Computed values

Q: What does MACE-MPA-0 (machine-learned potential) give for GeSi5 [C2/m, monoclinic] (-1.5% uniaxial strain along [010])?
A: The E_strained − E_unstrained is 1.963 meV/atom and the axial stress under uniaxial loading (tensile positive) is -1.981 GPa.